According to LAK with a full core hole on r2SCAN geometries, an O atom (neighbours Ga at 1.83 Å (which has 4 O), Ga at 1.86 Å (4 O), Zn at 2.02 Å (4 O)) in amorphous In-Ga-Zn oxide (In:Ga:Zn = 1:2:1) (defect-free, quenched sample 6, 1 eV broadening, energy scale calibrated to ZnO's measured peak) (remark: not checked against measurements; a learned potential made the glass) has a X-ray absorption cross-section σ at O K-edge peak 1 of 3 of 1.03 Mb, an O K-edge XANES peak height (absolute cross section, 2nd of 3 peaks) of 1.08 Mb and a photoabsorption cross-section σ at the 3rd of 3 O K-edge peaks of 0.85 Mb.
According to LAK with a full core hole on r2SCAN geometries, an O atom (neighbours Ga at 1.81 Å (which has 4 O), Zn at 1.95 Å (4 O), In at 2.05 Å (5 O)) in amorphous In-Ga-Zn-O (In:Ga:Zn = 1:1:2) (defect-free, melt-quenched sample 6, broadened by 1 eV, energy scale aligned to the experimental peak of ZnO) (remark: not checked against measurements; a learned potential made the glass) has a X-ray absorption cross-section σ at O K-edge peak 1 of 3 of 0.61 Mb, an O K-edge XANES peak height (absolute cross section, 2nd of 3 peaks) of 0.85 Mb and a photoabsorption cross-section σ at the 3rd of 3 O K-edge peaks of 0.80 Mb.
According to LAK with a full core hole on r2SCAN geometries, an O atom (of a hydroxyl; neighbours Zn at 2.00 Å (which has 4 O), In at 2.21 Å (5 O), In at 2.27 Å (6 O); H at 0.971 Å; 0.97 Å from the defect) at interstitial H (charge +1; as a hydroxyl; nearest metals Zn at 2.2 Å, Ga at 2.5 Å, In at 2.6 Å, In at 2.9 Å and In at 2.9 Å) in amorphous In-Ga-Zn-O (In:Ga:Zn = 3:1:2) (broadened by 1 eV, energy scale aligned to the experimental peak of ZnO) (remark: not checked against measurements; a learned potential made the glass) has a X-ray absorption cross-section σ at O K-edge peak 1 of 2 of 1.24 Mb and an O K-edge XANES peak height (absolute cross section, 2nd of 2 peaks) of 0.63 Mb.
At the LAK with a full core hole on r2SCAN geometries level, an O atom (neighbours Ga at 1.83 Å (which has 4 O), In at 2.05 Å (5 O), In at 2.23 Å (6 O)) in a-InGaZnO₄ obtained at a quenching rate of 3 K ps⁻¹ (defect-free, melt-quenched sample 5, broadened by 1 eV, energy scale aligned to the experimental peak of ZnO) (remark: not checked against measurements; a learned potential made the glass) shows a X-ray absorption cross-section σ at O K-edge peak 1 of 3 of 1.11 Mb, an O K-edge XANES peak height (absolute cross section, 2nd of 3 peaks) of 0.76 Mb and a photoabsorption cross-section σ at the 3rd of 3 O K-edge peaks of 0.62 Mb.
According to r2SCAN with half a core hole, an O atom (neighbours Zn at 2.02 Å (which has 4 O), In at 2.12 Å (5 O), Zn at 2.16 Å (5 O), In at 2.19 Å (4 O); 2.85 Å from the defect) at an O vacancy (charge 0; the missing O was bonded to 2 In and 1 Zn; nearest metals Zn at 1.6 Å, In at 1.7 Å, In at 1.8 Å, In at 3.3 Å and Zn at 3.6 Å) in amorphous In-Zn-O with In:Zn = 1:2 (broadened by 1 eV, energy scale aligned to the experimental peak of ZnO) (remark: not checked against measurements; a learned potential made the glass) has a X-ray absorption cross-section σ at O K-edge peak 1 of 5 of 0.61 Mb, an O K-edge XANES peak height (absolute cross section, 2nd of 5 peaks) of 1.08 Mb, a photoabsorption cross-section σ at the 3rd of 5 O K-edge peaks of 0.96 Mb, a σ_abs at the 4th of 5 O K-edge maxima of 0.60 Mb and a σ_abs at the 5th of 5 O K-edge maxima of 0.49 Mb.
According to r2SCAN with half a core hole, an O atom (neighbours Ga at 1.83 Å (which has 4 O), Ga at 1.92 Å (5 O), Ga at 1.94 Å (5 O)) in amorphous In-Ga-Zn oxide (In:Ga:Zn = 1:4:1) (defect-free, quenched sample 3, 1 eV broadening, energy scale calibrated to ZnO's measured peak) (remark: not checked against measurements; a learned potential made the glass) has a X-ray absorption cross-section σ at O K-edge peak 1 of 4 of 1.26 Mb, an O K-edge XANES peak height (absolute cross section, 2nd of 4 peaks) of 0.99 Mb, a photoabsorption cross-section σ at the 3rd of 4 O K-edge peaks of 0.70 Mb and a σ_abs at the 4th of 4 O K-edge maxima of 0.66 Mb.
At the r2SCAN with a full core hole level, an O atom (neighbours Zn at 1.94 Å (which has 4 O), Zn at 1.99 Å (4 O), Zn at 2.10 Å (5 O), In at 2.15 Å (6 O); 3.1 Å from the defect) at an O vacancy (charge +2; the missing O was bonded to 4 Zn; nearest metals Zn at 2.2 Å, Zn at 2.2 Å, Zn at 2.3 Å, Zn at 2.6 Å and In at 2.9 Å) in amorphous In-Zn oxide (In:Zn = 1:5) (1 eV broadening, energy scale calibrated to ZnO's measured peak) (remark: not checked against measurements; a learned potential made the glass) shows a X-ray absorption cross-section σ at O K-edge peak 1 of 2 of 0.98 Mb and an O K-edge XANES peak height (absolute cross section, 2nd of 2 peaks) of 0.66 Mb.
According to r2SCAN with a full core hole, the mean spectrum of 8 random O atoms in amorphous In-Zn-O with In:Zn = 1:3 (defect-free, melt-quenched sample 6, broadened by 1 eV, energy scale aligned to the experimental peak of ZnO) (remark: not checked against measurements; a learned potential made the glass) has an O K-edge XANES peak cross-section (only peak) of 0.93 Mb.
According to r2SCAN with half a core hole, an O atom (neighbours Ga at 1.83 Å (which has 4 O), Ga at 1.90 Å (3 O), Zn at 1.99 Å (4 O); 3.01 Å from the defect) at an O vacancy (charge 0; the missing O was bonded to 2 Ga and 1 Zn; nearest metals Ga at 1.6 Å, Ga at 1.8 Å, Zn at 2.5 Å, Ga at 3.0 Å and Ga at 3.3 Å) in amorphous Ga-Zn-O with Ga:Zn = 5:1 (broadened by 1 eV, energy scale aligned to the experimental peak of ZnO) (remark: not checked against measurements; a learned potential made the glass) has a X-ray absorption cross-section σ at O K-edge peak 1 of 3 of 1.02 Mb, an O K-edge XANES peak height (absolute cross section, 2nd of 3 peaks) of 0.82 Mb and a photoabsorption cross-section σ at the 3rd of 3 O K-edge peaks of 0.69 Mb.
At the r2SCAN with half a core hole level, an O atom (neighbours Ga at 1.80 Å (which has 4 O), Ga at 1.83 Å (4 O), Zn at 1.96 Å (4 O)) in amorphous Ga-Zn-O with Ga:Zn = 1:2 (defect-free, melt-quenched sample 7, broadened by 1 eV, energy scale aligned to the experimental peak of ZnO) (remark: not checked against measurements; a learned potential made the glass) shows a X-ray absorption cross-section σ at O K-edge peak 1 of 2 of 1.38 Mb and an O K-edge XANES peak height (absolute cross section, 2nd of 2 peaks) of 0.58 Mb.
At the LAK with a full core hole on r2SCAN geometries level, an O atom (neighbours Ga at 1.88 Å (which has 4 O), Zn at 2.09 Å (4 O), In at 2.21 Å (5 O), Ga at 2.23 Å (5 O); 2.1 Å from the defect) at an O vacancy (charge +2; the missing O was bonded to 1 In and 2 Ga; nearest metals In at 2.0 Å, Ga at 2.3 Å, Ga at 2.5 Å, Ga at 3.5 Å and Ga at 3.7 Å) in amorphous In-Ga-Zn-O (In:Ga:Zn = 2:3:1) (broadened by 1 eV, energy scale aligned to the experimental peak of ZnO) (remark: not checked against measurements; a learned potential made the glass; includes a lasting rearrangement of the glass) shows a X-ray absorption cross-section σ at O K-edge peak 1 of 2 of 1.73 Mb and an O K-edge XANES peak height (absolute cross section, 2nd of 2 peaks) of 0.48 Mb.
According to LAK with a full core hole on r2SCAN geometries, the mean spectrum of 8 random O atoms in amorphous In-Ga-O with In:Ga = 2:1 (defect-free, melt-quenched sample 8, broadened by 1 eV, energy scale aligned to the experimental peak of ZnO) (remark: not checked against measurements; a learned potential made the glass) has an O K-edge XANES peak cross-section (only peak) of 0.98 Mb.
At the r2SCAN with half a core hole level, an O atom (neighbours Ga at 1.81 Å (which has 4 O), In at 2.11 Å (5 O), In at 2.13 Å (5 O)) in amorphous In-Ga-Zn-O (In:Ga:Zn = 2:1:1) (defect-free, melt-quenched sample 5, broadened by 1 eV, energy scale aligned to the experimental peak of ZnO) (remark: not checked against measurements; a learned potential made the glass) shows a X-ray absorption cross-section σ at O K-edge peak 1 of 3 of 0.81 Mb, an O K-edge XANES peak height (absolute cross section, 2nd of 3 peaks) of 1.16 Mb and a photoabsorption cross-section σ at the 3rd of 3 O K-edge peaks of 1.20 Mb.
At the r2SCAN with half a core hole level, an O atom (neighbours Ga at 1.80 Å (which has 4 O), Ga at 1.84 Å (4 O), Zn at 1.96 Å (4 O)) in amorphous Ga-Zn-O with Ga:Zn = 1:1 (defect-free, melt-quenched sample 5, broadened by 1 eV, energy scale aligned to the experimental peak of ZnO) (remark: not checked against measurements; a learned potential made the glass) shows a X-ray absorption cross-section σ at O K-edge peak 1 of 2 of 1.29 Mb and an O K-edge XANES peak height (absolute cross section, 2nd of 2 peaks) of 0.89 Mb.
At the r2SCAN with a full core hole level, an O atom (neighbours In at 2.05 Å (which has 5 O), In at 2.06 Å (5 O), In at 2.28 Å (6 O)) in amorphous In-Ga-Zn oxide (In:Ga:Zn = 3:1:1) (defect-free, quenched sample 5, 1 eV broadening, energy scale calibrated to ZnO's measured peak) (remark: not checked against measurements; a learned potential made the glass) shows a X-ray absorption cross-section σ at O K-edge peak 1 of 3 of 0.97 Mb, an O K-edge XANES peak height (absolute cross section, 2nd of 3 peaks) of 0.62 Mb and a photoabsorption cross-section σ at the 3rd of 3 O K-edge peaks of 0.58 Mb.
According to LAK with a full core hole on r2SCAN geometries, an O atom (neighbours Zn at 1.92 Å (which has 4 O), Zn at 1.97 Å (4 O), Zn at 2.00 Å (4 O), In at 2.32 Å (6 O)) in amorphous In-Ga-Zn-O (In:Ga:Zn = 5:1:3) (defect-free, melt-quenched sample 5, broadened by 1 eV, energy scale aligned to the experimental peak of ZnO) (remark: not checked against measurements; a learned potential made the glass) has a X-ray absorption cross-section σ at O K-edge peak 1 of 3 of 1.18 Mb, an O K-edge XANES peak height (absolute cross section, 2nd of 3 peaks) of 0.48 Mb and a photoabsorption cross-section σ at the 3rd of 3 O K-edge peaks of 0.40 Mb.
According to r2SCAN with a full core hole, an O atom (neighbours Zn at 1.93 Å (which has 4 O), In at 2.09 Å (5 O), In at 2.09 Å (5 O), In at 2.41 Å (6 O)) in amorphous In-Ga-Zn-O (In:Ga:Zn = 2:1:2) (defect-free, melt-quenched sample 2, broadened by 1 eV, energy scale aligned to the experimental peak of ZnO) (remark: not checked against measurements; a learned potential made the glass) has a X-ray absorption cross-section σ at O K-edge peak 1 of 4 of 0.75 Mb, an O K-edge XANES peak height (absolute cross section, 2nd of 4 peaks) of 0.78 Mb, a photoabsorption cross-section σ at the 3rd of 4 O K-edge peaks of 0.77 Mb and a σ_abs at the 4th of 4 O K-edge maxima of 0.45 Mb.
According to r2SCAN with half a core hole, an O atom (neighbours Zn at 1.94 Å (which has 4 O), Zn at 1.97 Å (4 O), Zn at 1.98 Å (4 O), Zn at 2.05 Å (3 O); 2.85 Å from the defect) at an O vacancy (charge 0; the missing O was bonded to 4 Zn; nearest metals Zn at 1.3 Å, Zn at 1.7 Å, Zn at 1.8 Å, Zn at 2.9 Å and Zn at 3.5 Å) in amorphous Ga-Zn oxide (Ga:Zn = 1:5) (1 eV broadening, energy scale calibrated to ZnO's measured peak) (remark: not checked against measurements; a learned potential made the glass) has a X-ray absorption cross-section σ at O K-edge peak 1 of 2 of 1.19 Mb and an O K-edge XANES peak height (absolute cross section, 2nd of 2 peaks) of 0.69 Mb.
According to r2SCAN with half a core hole, an O atom (neighbours Ga at 1.92 Å (which has 5 O), In at 2.13 Å (6 O), In at 2.14 Å (6 O), In at 2.38 Å (6 O)) in amorphous In-Ga oxide (In:Ga = 1:2) (defect-free, quenched sample 3, 1 eV broadening, energy scale calibrated to ZnO's measured peak) (remark: not checked against measurements; a learned potential made the glass) has a X-ray absorption cross-section σ at O K-edge peak 1 of 3 of 0.96 Mb, an O K-edge XANES peak height (absolute cross section, 2nd of 3 peaks) of 0.70 Mb and a photoabsorption cross-section σ at the 3rd of 3 O K-edge peaks of 1.00 Mb.
At the LAK with a full core hole on r2SCAN geometries level, an O atom (neighbours Ga at 1.87 Å (which has 4 O), Ga at 1.92 Å (4 O), In at 2.33 Å (6 O), In at 2.34 Å (5 O); 2.58 Å from the defect) at an O vacancy (charge +2; the missing O was bonded to 2 In and 2 Ga; nearest metals Ga at 2.2 Å, Ga at 2.3 Å, In at 2.3 Å, In at 2.4 Å and Ga at 3.6 Å) in amorphous In-Ga-O with In:Ga = 3:1 (broadened by 1 eV, energy scale aligned to the experimental peak of ZnO) (remark: not checked against measurements; a learned potential made the glass) shows a X-ray absorption cross-section σ at O K-edge peak 1 of 3 of 1.26 Mb, an O K-edge XANES peak height (absolute cross section, 2nd of 3 peaks) of 0.64 Mb and a photoabsorption cross-section σ at the 3rd of 3 O K-edge peaks of 0.40 Mb.
According to r2SCAN with a full core hole, an O atom (neighbours Zn at 2.08 Å (which has 5 O), In at 2.15 Å (6 O), In at 2.20 Å (5 O), In at 2.40 Å (5 O), In at 2.42 Å (6 O)) in amorphous In-Zn oxide (In:Zn = 2:1) (defect-free, quenched sample 5, 1 eV broadening, energy scale calibrated to ZnO's measured peak) (remark: not checked against measurements; a learned potential made the glass) has a X-ray absorption cross-section σ at O K-edge peak 1 of 3 of 0.86 Mb, an O K-edge XANES peak height (absolute cross section, 2nd of 3 peaks) of 0.90 Mb and a photoabsorption cross-section σ at the 3rd of 3 O K-edge peaks of 0.81 Mb.
At the r2SCAN with a full core hole level, an O atom (of a hydroxyl; neighbours Ga at 1.86 Å (which has 4 O), Ga at 1.96 Å (5 O); H at 0.982 Å; 0.98 Å from the defect) at interstitial H (charge +1; as a hydroxyl; nearest metals Ga at 2.3 Å, Ga at 2.4 Å, Ga at 2.5 Å, Ga at 2.8 Å and Ga at 3.4 Å) in amorphous In-Ga oxide (In:Ga = 1:5) (1 eV broadening, energy scale calibrated to ZnO's measured peak) (remark: not checked against measurements; a learned potential made the glass; includes a lasting rearrangement of the glass) shows a X-ray absorption cross-section σ at O K-edge peak 1 of 2 of 0.82 Mb and an O K-edge XANES peak height (absolute cross section, 2nd of 2 peaks) of 1.37 Mb.
At the LAK with a full core hole on r2SCAN geometries level, an O atom (neighbours Zn at 1.96 Å (which has 5 O), Zn at 2.06 Å (4 O), In at 2.17 Å (5 O), In at 2.31 Å (5 O)) in amorphous In-Ga-Zn-O (In:Ga:Zn = 2:1:3) (defect-free, melt-quenched sample 7, broadened by 1 eV, energy scale aligned to the experimental peak of ZnO) (remark: not checked against measurements; a learned potential made the glass) shows a X-ray absorption cross-section σ at O K-edge peak 1 of 3 of 1.04 Mb, an O K-edge XANES peak height (absolute cross section, 2nd of 3 peaks) of 0.93 Mb and a photoabsorption cross-section σ at the 3rd of 3 O K-edge peaks of 0.46 Mb.
At the LAK with a full core hole on r2SCAN geometries level, an O atom (neighbours Ga at 1.90 Å (which has 5 O), Zn at 1.93 Å (4 O), Zn at 1.97 Å (5 O), In at 2.64 Å (5 O); 2.66 Å from the defect) at an O vacancy (charge +2; the missing O was bonded to 2 In, 1 Ga and 1 Zn; nearest metals In at 2.4 Å, In at 2.5 Å, Ga at 2.6 Å, Zn at 2.9 Å and Zn at 3.0 Å) in amorphous In-Ga-Zn-O (In:Ga:Zn = 3:2:1) (broadened by 1 eV, energy scale aligned to the experimental peak of ZnO) (remark: not checked against measurements; a learned potential made the glass) shows a X-ray absorption cross-section σ at O K-edge peak 1 of 3 of 1.33 Mb, an O K-edge XANES peak height (absolute cross section, 2nd of 3 peaks) of 0.51 Mb and a photoabsorption cross-section σ at the 3rd of 3 O K-edge peaks of 0.70 Mb.
According to r2SCAN with a full core hole, an O atom (neighbours Ga at 1.82 Å (which has 4 O), Ga at 2.01 Å (5 O), In at 2.16 Å (6 O), In at 2.20 Å (7 O)) in amorphous In-Ga oxide (In:Ga = 1:1) (defect-free, quenched sample 8, 1 eV broadening, energy scale calibrated to ZnO's measured peak) (remark: not checked against measurements; a learned potential made the glass) has a X-ray absorption cross-section σ at O K-edge peak 1 of 2 of 1.45 Mb and an O K-edge XANES peak height (absolute cross section, 2nd of 2 peaks) of 0.76 Mb.
According to r2SCAN with half a core hole, an O atom (neighbours Zn at 1.93 Å (which has 4 O), Zn at 1.98 Å (4 O), Zn at 1.99 Å (4 O), Zn at 2.00 Å (4 O)) in amorphous In-Ga-Zn-O (In:Ga:Zn = 1:3:2) (defect-free, melt-quenched sample 7, broadened by 1 eV, energy scale aligned to the experimental peak of ZnO) (remark: not checked against measurements; a learned potential made the glass) has a X-ray absorption cross-section σ at O K-edge peak 1 of 2 of 0.93 Mb and an O K-edge XANES peak height (absolute cross section, 2nd of 2 peaks) of 1.55 Mb.
At the r2SCAN with half a core hole level, an O atom (neighbours Ga at 1.84 Å (which has 4 O), Ga at 1.85 Å (4 O), Ga at 2.00 Å (5 O)) in amorphous Ga-Zn-O with Ga:Zn = 2:1 (defect-free, melt-quenched sample 8, broadened by 1 eV, energy scale aligned to the experimental peak of ZnO) (remark: not checked against measurements; a learned potential made the glass) shows a X-ray absorption cross-section σ at O K-edge peak 1 of 3 of 1.14 Mb, an O K-edge XANES peak height (absolute cross section, 2nd of 3 peaks) of 1.19 Mb and a photoabsorption cross-section σ at the 3rd of 3 O K-edge peaks of 0.47 Mb.
According to r2SCAN with half a core hole, an O atom (neighbours Ga at 1.91 Å (which has 5 O), Ga at 1.96 Å (4 O), Ga at 1.97 Å (5 O), Ga at 2.14 Å (4 O)) in amorphous Ga2O3 (defect-free, quenched sample 5, 1 eV broadening, energy scale calibrated to ZnO's measured peak) (remark: not checked against measurements; a learned potential made the glass) has a X-ray absorption cross-section σ at O K-edge peak 1 of 3 of 1.59 Mb, an O K-edge XANES peak height (absolute cross section, 2nd of 3 peaks) of 1.35 Mb and a photoabsorption cross-section σ at the 3rd of 3 O K-edge peaks of 0.41 Mb.
According to LAK with a full core hole on r2SCAN geometries, an O atom (neighbours Ga at 1.86 Å (which has 4 O), Zn at 1.93 Å (4 O), In at 2.13 Å (3 O); 2.64 Å from the defect) at an O vacancy (charge 0; the missing O was bonded to 1 In and 2 Zn; nearest metals Zn at 1.6 Å, Zn at 1.7 Å, In at 1.8 Å, Zn at 2.8 Å and In at 3.0 Å) in amorphous In-Ga-Zn oxide (In:Ga:Zn = 1:1:4) (1 eV broadening, energy scale calibrated to ZnO's measured peak) (remark: not checked against measurements; a learned potential made the glass) has a X-ray absorption cross-section σ at O K-edge peak 1 of 2 of 1.12 Mb and an O K-edge XANES peak height (absolute cross section, 2nd of 2 peaks) of 0.40 Mb.
According to r2SCAN with a full core hole, an O atom (neighbours In at 2.10 Å (which has 6 O), In at 2.19 Å (5 O), In at 2.21 Å (5 O), In at 2.27 Å (6 O)) in amorphous In-Zn-O with In:Zn = 5:1 (defect-free, melt-quenched sample 7, broadened by 1 eV, energy scale aligned to the experimental peak of ZnO) (remark: not checked against measurements; a learned potential made the glass) has a X-ray absorption cross-section σ at O K-edge peak 1 of 3 of 1.08 Mb, an O K-edge XANES peak height (absolute cross section, 2nd of 3 peaks) of 0.80 Mb and a photoabsorption cross-section σ at the 3rd of 3 O K-edge peaks of 0.51 Mb.
According to r2SCAN with half a core hole, an O atom (neighbours Ga at 1.80 Å (which has 4 O), Ga at 1.88 Å (4 O), In at 2.14 Å (5 O)) in amorphous In-Ga-Zn-O (In:Ga:Zn = 2:2:1) (defect-free, melt-quenched sample 6, broadened by 1 eV, energy scale aligned to the experimental peak of ZnO) (remark: not checked against measurements; a learned potential made the glass) has a X-ray absorption cross-section σ at O K-edge peak 1 of 4 of 0.58 Mb, an O K-edge XANES peak height (absolute cross section, 2nd of 4 peaks) of 0.94 Mb, a photoabsorption cross-section σ at the 3rd of 4 O K-edge peaks of 1.33 Mb and a σ_abs at the 4th of 4 O K-edge maxima of 0.49 Mb.